Computed values

formula; case; theory; remark; Hf 4f7/2 CLS relative to the substrate component [eV]
hydroxylated (-111) face of monoclinic-phase HfO2 bearing 2.3 terminal and 2.3 bridging OH groups per square nanometer; "surface Hf atom (bonded to 6 O, and to N of the adsorbate; 1.8 Å below the adsorbate-free surface's top heavy atom; one of 2 alike) beside the adsorbed product of the step O-H* + Ga(NMe2)3 → O-Ga(NMe2)2* + HNMe2, surface coverage 0.76 nm⁻²"; PBEsol ΔSCF on r2SCAN+rVV10 geometries; "its lab check passed, but had no case like this; the product may have lower forms; less sure for a transition metal in a compound"; 0.08